α-krypton difluoride by r²SCAN+rVV10 -> density ρ 3.84 g/cc, formation energy with respect to competing phases -49 meV per atom, cohesive energy Ec 0.75 eV per atom [observed: KrF2 (solid): density 3.3 g/cm³]
α-MnS [Fm-3m] by DFT-r2SCAN -> density ρ 4.19 g/cc, formation energy with respect to competing phases 45 meV per atom, cohesive energy Ec 4.17 eV per atom [observed: density 3.99 g/cm³ (α, pycnometry), cohesive energy 4.03 eV per atom]